monoclinic ZrO₂, Bi-on-Zr substitution, charge 0, spin 1/2, about C1 symmetry, nucleus: Zr with 7 O at 2.05 to 2.28 Å, 3.95 Å from the atom with the most spin by PBEsol on HSE06 geometries (remark: this charge is never the stable one; the isotropic part is numerically unsure by about 3 MHz; the isotropic part lacks core polarization) -> isotropic ⁹¹Zr hyperfine coupling a -2.87 MHz
bare Ir(111) surface, C atom (bonded to 3 H and N; one of 8 alike) of intact adsorbed Ti(NMe2)4, coverage 0.98 per nm² by r²SCAN ΔSCF on r²SCAN+rVV10 geometries (remark: not checked against measurements) -> core-level C 1s binding-energy shift (relative to C bonded to 3 H and N in gaseous Ti(NMe2)4, a mean over 8 such atoms, after adding the adsorbate-free surface's work function) -0.04 eV, initial-state part of the C 1s shift (relative to C bonded to 3 H and N in gaseous Ti(NMe2)4, a mean over 8 such atoms, after adding the adsorbate-free surface's work function) 2.19 eV, final-state (screening) part of the C 1s shift (relative to C bonded to 3 H and N in gaseous Ti(NMe2)4, a mean over 8 such atoms, after adding the adsorbate-free surface's work function) -2.23 eV
amorphous SiOCN containing 11 atomic percent hydrogen (modeled as Si₄₀O₄₀N₁₈C₁₀H₁₄), reaction Si-N + HBr → Si-Br + H-N of one molecule with one Si-N bond, at one 1.74 Å bond picked as typical, with the attacked Si bonded to 3 O and 1 N, and the leaving N to 1 H and 2 Si at angles of 107° and 139° to the bond by r²SCAN on r²SCAN+rVV10 geometries (remark: the same calculation in r2SCAN+rVV10 missed its lab check on reaction energies; the glass is a bond-switching model; the attacked bond doesn't fully break) -> reaction energy (from the free gas and the empty glass, negative if favourable) 1.37 eV
unsupported (111) nanosheet comprising 6 cationic layers of orthorhombic Pca21-HfO₂, polar axis c, with 1 × (OH⁻ added on the positive face and H⁺ added on the negative face), doped with 2 N for O and 1 O vacancy per 45 Å² cell, dopants in the middle layers by r²SCAN on r²SCAN+rVV10 geometries (remark: not checked against measurements; the doped film is only metastable; sensitive to the arrangement of H; its sign can depend on which middle layer the dopants took) -> change on doping in the vacuum-level step (polarization's positive face minus polarization's negative face) 0.10 eV
intermediate of the gas-phase protolysis Pt(CH3)2CpI + HI → Pt(CH3)CpI2 + CH4, singlet, whose only reacting bonds are the old Pt-C and the new H-C by r²SCAN-D4//ωB97X-D3(BJ) (remark: not checked against measurements) -> enthalpy at 298 K relative to the separated reactants 94.0 kJ/mol
H-Ge(110) surface with each top Ge atom singly terminated, etch step (*Ge)(*GeH)2Ge• + BCl3(g) → (*Ge)(*GeH)2GeCl + BCl2(g) (the dangling bond taking Cl from BCl3), 1.36 nm² cell by RPBE//r²SCAN+rVV10 (remark: not checked against measurements; the product is barely a minimum) -> reaction energy (from the separated reactants to the adsorbed products, before desorption) 1.67 eV, desorption energy of the gaseous product -0.16 eV
2-atom Ti nanocluster on the (101) face of α-cristobalite SiO₂ carrying 2.4 Me3SiO groups/nm² and 2.4 OH groups/nm², lowest flat-lying form by r²SCAN+rVV10 (remark: may include a change of the surface itself; an atom lies within the surface; the flat form may be barely stable, or a saddle) -> shortest Ti-Ti distance within the cluster 2.27 Å, shortest distance to a surface O atom 2.07 Å, net Bader charge on the cluster 1.46 e, net Hirshfeld spin moment on the cluster 1.7 μB, adhesion energy against the free cluster frozen in this shape (positive if bound) 2.62 eV
amorphous In-Ga-Zn oxide (In:Ga:Zn = 1:4:1), Ga atom (bonded to 4 O; 2.85 Å from the defect) at interstitial H (charge -1; as H on metal; nearest metals In at 1.9 Å, Ga at 1.9 Å, Zn at 2.6 Å, Ga at 2.8 Å and Zn at 3.1 Å) by r2SCAN (remark: not checked against measurements; a learned potential made the glass; usually not the lowest form at this charge; includes a lasting rearrangement of the glass; without the cell's charged background, about 0.2 eV higher per unit of positive charge; with the core hole its sign may differ) -> initial-state Ga 1s binding-energy shift (relative to its element's mean in the defect-free film) -0.04 eV, initial-state Ga 1s binding-energy shift (relative to the same atom without the defect) -0.02 eV
In:HfO₂ in the non-polar Pbcn phase, with In on 6.25% of cation sites and compensating V_O on 1.56% of O sites, clamped to the polar phase's (001) plane at 0% biaxial strain, in its own lowest orientation, one quasi-random Hf30In2O63 cell by r²SCAN+rVV10 (remark: not checked against measurements) -> energy relative to the polar Pca21 film 89.5 meV per formula unit
zinc-blende SiGe, P-on-Si substitution neighboring a vacant Si site, an ordered alloy, net spin 1 μB at charge 0 and 2 μB at charge -1 by HISS (remark: the spin is unsure; the same atoms are lower as another defect; from an extrapolated curve; such barriers missed their lab check, and real ones can be far lower) -> classical capture barrier from the configuration-coordinate curves (hole capture at charge -1) 0.63 eV
homogeneous gas-phase silylation step CoCl₂ + Si₂H₆ → Co(SiH₃)Cl + SiH₃Cl by r²SCAN-D4//ωB97X-D3(BJ) (remark: not checked against measurements) -> reaction enthalpy at 298 K 63.1 kJ/mol
Ge–O bond cleavage in Ge(OH)-OGeOH (a cluster model of GeO) by HCl in aqueous solution, 3 further explicit waters, etchant at 1 mol/L, its parts already together, associative path by ωB97M-V/SMD//B3LYP-D4 (remark: this method missed its lab check) -> Gibbs energy of the product complex relative to the separated reactants (25 °C) -32.8 kJ/mol
Al–P bond cleavage in Al(OH)₂(H₂O)-PH₂ (a cluster model of AlP) by HCl in aqueous solution, 3 further explicit waters, etchant at 1 mol/L, its parts already together, an alternative to the lowest path found, a path on which the metal first binds the new group by ωB97M-V/SMD//B3LYP-D4 (remark: this method missed its lab check; the metal has fewer neighbors than in many solids, so may react far more easily than its film; the metal may hold too few waters; ωB97M-V's barriers on metals are below measured ones) -> Gibbs energy barrier at 25 °C (largest rise from the reactants or any minimum reached first) 47.4 kJ/mol
initially bare α-MoO3(010), after replacing 0.8 O per nm² by S, 1.29 nm² cell by rev-vdW-DF2//r²SCAN+rVV10 (remark: the slab may be too thin) -> shift of the vacuum level from the unmodified surface (against the potential deep in the slab) -0.21 eV
single Mn adatom at a triangular-microfacet step edge (B step) on the (0001) face of Mg by transition-state theory on RPBE with r²SCAN+rVV10's prefactor (remark: the same calculation in r2SCAN+rVV10 missed its lab check on barriers) -> rate per path of hopping along the step's foot (25 °C) 2e+09 s⁻¹, rate per path of hopping along the step's foot (100 °C) 7.8e+09 s⁻¹, rate per path of hopping along the step's foot (250 °C) 3.8e+10 s⁻¹, rate per path of hopping along the step's foot (400 °C) 9.1e+10 s⁻¹
Cu (space group Fm3̄m), Ag_Cu–S_Cu defect pair, 108-site supercell, 4.38 Å apart, on lattice sites 4.37 Å apart, sharing 2 host neighbours by r2SCAN -> shortest S-Cu distance 2.53 Å, displacement of S off the lattice site 0.01 Å